Computed values

At the hybrid DFT (HSE06) level, arsenic-substituted AlN in the wurtzite structure at an anion-site concentration of 2.08% (Al<sub>48</sub>N<sub>47</sub>As supercell, cell shape and volume relaxed to zero stress) shows a basal-plane static dielectric constant at fixed strain of 7.93 and a c-axis static dielectric constant, strain-clamped of 9.53.

According to r2SCAN+rVV10, w-ZnO:Ca with Ca at 25% of cation sites ((0001) film, -2% biaxial strain, one Zn<sub>36</sub>Ca<sub>12</sub>O<sub>48</sub> SQS) (remark: not checked against measurements) has a basal-plane static dielectric constant at fixed strain of 8.19 and a c-axis static dielectric constant, strain-clamped of 9.40.